{"compound": "WMo₂N₃(112̄0) surface", "space_group": "P6̄m2", "system": "slab thickness = 4.3 Å", "method": "PBE", "remark": "doubtful: it includes the strain energy of another functional's geometry", "surface energy [J/m2]": 1.97}
{"compound": "ordered Hf₀.₂₅Zr₀.₇₅O₂", "space_group": "Amm2", "system": "Zr-site Ta (site 1 of 2), 1 out of 6", "method": "AM05", "remark": "doubtful: it includes the strain energy of another functional's geometry", "substitution energy [eV]": 3.46}
{"compound": "AlYO₃(112̄0) surface", "space_group": "P3m1", "system": "slab thickness = 9.9 Å", "method": "HSE06@PBE", "electron affinity [eV]": 1.51}
{"compound": "NbBSi2", "space_group": "R3m", "method": "PBE", "remark": "doubtful: it includes the strain energy of another functional's geometry", "energy of formation [eV/atom]": 0.09}